## Mg$_5$Zn (space group P4/mmm, No. 123)
DFT (r2SCAN) results
volume per atom: 20.9 Å³/atom

## Co$_8$NiPt$_3$W$_4$ (space group I4/mmm, No. 139)
MACE-MPA-0 (machine-learned potential) results
K$_0$: 263 GPa

## ZrS$_3$ (zirconium trisulfide) (space group P2$_1$/m, No. 11), atomically thin sheet, 2-layer-thick film
rVV10 results
calculated lowest direct bandgap: 1.236 eV
measured: bulk ZrS3 (ZrSe3 type, P21/m): smallest direct gap = 2.57 eV (single crystal, E perpendicular to b, optical absorption)

## Si$_2$TiWZr (space group Cmmm, No. 65)
r2SCAN+rVV10 results
remark: doubtful: it includes the strain energy of another functional's geometry
formation energy from the elements: -0.72 eV/atom

## GaInSSe$_2$ (space group R3m, No. 160), atomically thin sheet, 3-layer-thick film
vdW-DF2 results
cleavage energy E$_{cl}$: 0.28 J/m²

## N$_3$O$_2$Zr$_8$(110) surface (space group C2/m, No. 12), d$_{slab}$ = 11.0 Å
DFT (r2SCAN) results
electron work function: 3.02 eV

## Ti2Ru3Ga (space group P-3m1), neutral Ti-on-Ru antisite (next to 1 Ga, 6 Ru and 7 Ti), 36-atom cell, from the pure elements
SOGGA results
remark: doubtful: it includes the strain energy of another functional's geometry
formation enthalpy: 0.83 eV

## C$_8$Ge$_3$Si$_3$ (space group R3m, No. 160)
DFT-PBEsol results
K$_0$: 212 GPa